Calculated properties

NiTe4O12 (space group P1, #1) by r2SCAN+U => 3d orbital population per Ni atom (occupied states) 8.2, normalized first moment of the occupied Ni 3d projected density of states about the VBM -3.35 eV, 5s orbital population per Te atom (occupied states) 0.9, normalized first moment of the occupied Te 5s projected density of states about the VBM -10.22 eV, 5p orbital population per Te atom (occupied states) 1.3, normalized first moment of the occupied Te 5p projected density of states about the VBM -6.82 eV
IrCrGdO6 (space group P-31c, #163) by r2SCAN+U => 5d orbital population per Gd atom (occupied states) 1.0, normalized first moment of the occupied Gd 5d projected density of states about the VBM -4.04 eV, 4f orbital population per Gd atom (occupied states) 7.1, normalized first moment of the occupied Gd 4f projected density of states about the VBM -3.50 eV, 3d orbital population per Cr atom (occupied states) 4.0, normalized first moment of the occupied Cr 3d projected density of states about the VBM -2.53 eV
YFeGe2 (space group P21/m) by r2SCAN meta-GGA => 4d orbital population per Y atom (occupied states) 2.1, occupied Y 4d band center relative to the Fermi level -2.64 eV, 3d orbital population per Fe atom (occupied states) 7.0, occupied Fe 3d band center relative to the Fermi level -2.13 eV, 4s orbital population per Ge atom (occupied states) 1.4, occupied Ge 4s band center relative to the Fermi level -9.18 eV
RuGdGe (space group Pnma, #62) by r2SCAN meta-GGA => 4s orbital population per Ge atom (occupied states) 1.3, occupied Ge 4s band center relative to the Fermi level -9.05 eV, 4p orbital population per Ge atom (occupied states) 2.8, occupied Ge 4p band center relative to the Fermi level -3.13 eV
InZr2HfN (space group P4/mmm, #123) by r2SCAN meta-GGA => 5d orbital population per Hf atom (occupied states) 2.8, occupied Hf 5d band center relative to the Fermi level -2.61 eV, 4d orbital population per Zr atom (occupied states) 3.0, occupied Zr 4d band center relative to the Fermi level -2.36 eV, 5s orbital population per In atom (occupied states) 1.1, occupied In 5s band center relative to the Fermi level -6.82 eV
Al2MgSc (space group P4/mmm, #123) by r2SCAN meta-GGA => 3d orbital population per Sc atom (occupied states) 2.2, occupied Sc 3d band center relative to the Fermi level -1.56 eV, 3p orbital population per Al atom (occupied states) 2.6, occupied Al 3p band center relative to the Fermi level -2.69 eV
VAg8S6 (space group Pmn2_1, #31) by r2SCAN meta-GGA => 4d orbital population per Ag atom (occupied states) 9.8, occupied Ag 4d band center relative to the Fermi level -4.15 eV, 3d orbital population per V atom (occupied states) 3.7, occupied V 3d band center relative to the Fermi level -2.64 eV, 3p orbital population per S atom (occupied states) 4.8, occupied S 3p band center relative to the Fermi level -3.63 eV
SnMnMo2N (space group P4/mmm, #123) by r2SCAN meta-GGA => 4d orbital population per Mo atom (occupied states) 5.2, occupied Mo 4d band center relative to the Fermi level -2.77 eV, 3d orbital population per Mn atom (occupied states) 5.6, occupied Mn 3d band center relative to the Fermi level -3.03 eV, 5s orbital population per Sn atom (occupied states) 1.3, occupied Sn 5s band center relative to the Fermi level -9.02 eV
Fe19Th5P12 (space group C2/m, #12) by r2SCAN meta-GGA => 6d orbital population per Th atom (occupied states) 3.1, occupied Th 6d band center relative to the Fermi level -3.60 eV, 5f orbital population per Th atom (occupied states) 0.7, occupied Th 5f band center relative to the Fermi level -2.16 eV, 3d orbital population per Fe atom (occupied states) 6.8, occupied Fe 3d band center relative to the Fermi level -2.73 eV
Pt3ScGe2 (space group C2/m, #12) by r2SCAN meta-GGA => 4p orbital population per Ge atom (occupied states) 3.0, occupied Ge 4p band center relative to the Fermi level -4.48 eV
Cr2AlSrO8 (space group Cm, #8) by r2SCAN+U => 3p orbital population per Al atom (occupied states) 0.6, occupied Al 3p band center relative to the Fermi level -6.71 eV, 3d orbital population per Cr atom (occupied states) 3.9, occupied Cr 3d band center relative to the Fermi level -5.78 eV, 2p orbital population per O atom (occupied states) 4.8, occupied O 2p band center relative to the Fermi level -4.60 eV
Nb8LiO10 (space group I4_1/amd, #141) by r2SCAN meta-GGA => 4d orbital population per Nb atom (occupied states) 3.4, occupied Nb 4d band center relative to the Fermi level -3.16 eV, 2p orbital population per O atom (occupied states) 4.9, occupied O 2p band center relative to the Fermi level -5.53 eV
NpInCl5 (space group C2/c, #15) by r2SCAN+U => 5s orbital population per In atom (occupied states) 1.9, normalized first moment of the occupied In 5s projected density of states about the VBM -1.71 eV, 5p orbital population per In atom (occupied states) 0.6, 6d orbital population per Np atom (occupied states) 2.1, 5f orbital population per Np atom (occupied states) 3.8, normalized first moment of the occupied Np 5f projected density of states about the VBM -1.60 eV
HfNa4O4 (space group P-1, #2) by r2SCAN meta-GGA => 5d orbital population per Hf atom (occupied states) 2.0, normalized first moment of the occupied Hf 5d projected density of states about the VBM -1.70 eV, 2p orbital population per O atom (occupied states) 5.1, normalized first moment of the occupied O 2p projected density of states about the VBM -0.98 eV
SnZr2Sb3 (space group P-4m2, #115) by r2SCAN meta-GGA => 4d orbital population per Zr atom (occupied states) 3.2, occupied Zr 4d band center relative to the Fermi level -2.12 eV, 5s orbital population per Sn atom (occupied states) 1.4, occupied Sn 5s band center relative to the Fermi level -7.75 eV, 5p orbital population per Sn atom (occupied states) 2.7, 5s orbital population per Sb atom (occupied states) 1.6
SnCrO4 (space group I-4m2, #119) by r2SCAN+U => 3d orbital population per Cr atom (occupied states) 3.9, occupied Cr 3d band center relative to the Fermi level -3.01 eV, 5s orbital population per Sn atom (occupied states) 0.6, occupied Sn 5s band center relative to the Fermi level -6.89 eV, 5p orbital population per Sn atom (occupied states) 0.8, occupied Sn 5p band center relative to the Fermi level -4.61 eV
Sc6CO3N2 (space group C2/m, #12) by r2SCAN meta-GGA => 3d orbital population per Sc atom (occupied states) 1.6, occupied Sc 3d band center relative to the Fermi level -4.13 eV, 2p orbital population per C atom (occupied states) 3.5, occupied C 2p band center relative to the Fermi level -2.89 eV, 2p orbital population per O atom (occupied states) 5.0, occupied O 2p band center relative to the Fermi level -6.52 eV
FeSb3P6O24 (space group R3, #146) by r2SCAN+U => 3p orbital population per P atom (occupied states) 1.1, normalized first moment of the occupied P 3p projected density of states about the VBM -5.33 eV, 2p orbital population per O atom (occupied states) 5.1, normalized first moment of the occupied O 2p projected density of states about the VBM -2.98 eV
Mn7Ca2P4 (space group Pmn2_1, #31) by r2SCAN meta-GGA => 3d orbital population per Mn atom (occupied states) 5.7, occupied Mn 3d band center relative to the Fermi level -3.04 eV, 3p orbital population per P atom (occupied states) 4.3, occupied P 3p band center relative to the Fermi level -4.40 eV
NiCrO4·H2O (space group C2/c, #15) by r2SCAN+U => 3d orbital population per Ni atom (occupied states) 8.1, normalized first moment of the occupied Ni 3d projected density of states about the VBM -2.53 eV, 3d orbital population per Cr atom (occupied states) 3.9, normalized first moment of the occupied Cr 3d projected density of states about the VBM -3.95 eV, 2p orbital population per O atom (occupied states) 4.8, normalized first moment of the occupied O 2p projected density of states about the VBM -3.00 eV
Sn3GaIr4La2 (space group P-4m2, #115) by r2SCAN meta-GGA => 5d orbital population per La atom (occupied states) 2.0, occupied La 5d band center relative to the Fermi level -2.60 eV, 4f orbital population per La atom (occupied states) 0.2, occupied La 4f band center relative to the Fermi level -1.74 eV, 5d orbital population per Ir atom (occupied states) 8.2, occupied Ir 5d band center relative to the Fermi level -2.57 eV
PuY2K3Se6 (space group C2/m, #12) by r2SCAN+rVV10 => 3p orbital population per K atom (occupied states) 6.0, normalized first moment of the occupied K 3p projected density of states about the VBM -13.95 eV, 4d orbital population per Y atom (occupied states) 1.7, 6d orbital population per Pu atom (occupied states) 2.0, 5f orbital population per Pu atom (occupied states) 5.3, normalized first moment of the occupied Pu 5f projected density of states about the VBM -0.57 eV
Cs3CmF6 (space group P2_1/c, #14) by r2SCAN meta-GGA => 5p orbital population per Cs atom (occupied states) 5.9, normalized first moment of the occupied Cs 5p projected density of states about the VBM -7.14 eV, occupation number n_6d per Cm atom 1.0, centre of the filled Cm 6d band with respect to the valence band maximum -3.67 eV, occupation number n_5f per Cm atom 7.1, centre of the filled Cm 5f band with respect to the valence band maximum -0.43 eV
NpNa2Cs2Te4 (space group C2/m, #12) by r2SCAN+rVV10 => 5p orbital population per Cs atom (occupied states) 6.0, normalized first moment of the occupied Cs 5p projected density of states about the VBM -8.29 eV, 6d orbital population per Np atom (occupied states) 2.2, 5f orbital population per Np atom (occupied states) 4.0, normalized first moment of the occupied Np 5f projected density of states about the VBM -0.84 eV, 5s orbital population per Te atom (occupied states) 1.8